formula  symmetry  method  remark  formation energy [eV/atom]
O10Ta3V  Pm  PBE  doubtful: it includes the strain energy of another functional's geometry  -2.6
AgAlTe2  Amm2  r²SCAN+D3(BJ)-ATM  -  -0.2